First-principles data

HSE06 hybrid DFT run on triclinic Ca3V12O32B in P1, No. 1 finished: volume = 13.7 Å³ per atom
r2SCAN meta-GGA run on cubic Pd20Mg3Si6 in F-43m, No. 216 finished: volume = 15.3 Å³ per atom